1. BaIrSbO₆ (P312): HSE06 calculated band gap 1.65 eV
2. ordered Cs₀.₄Li₀.₆I (C2/m): HSE06 calculated band gap 4.96 eV
3. zirconium dodecaboride (ZrB₁₂) (Fm3̄m): r2SCAN calculated band gap 0.00 eV; vs measured: band gap 0 eV (a metal, no gap)
4. CaSn(SO₄)₂ (P3̄m1): r2SCAN calculated band gap 3.93 eV
5. MgCuIn2 (Cmcm): r2SCAN calculated band gap 0.00 eV
6. K2Zn4Mn2Si4O15 (Imm2): HSE06 calculated band gap 3.18 eV
7. Sr₃Al₄O₉ (P1̄): HSE06 calculated band gap 5.56 eV
8. CeCoSiN (P4/nmm): HSE06 calculated band gap 0.00 eV
9. SrSb2F12 (P-1): HSE06 calculated band gap 7.24 eV
10. YAc(CN₂)₃ (R3): HSE06 calculated band gap 4.95 eV
11. Bi(SeO3)Cl (Pnma): HSE06 calculated band gap 4.95 eV
12. MgCu₅Ga₇ (Imm2): r2SCAN calculated band gap 0.00 eV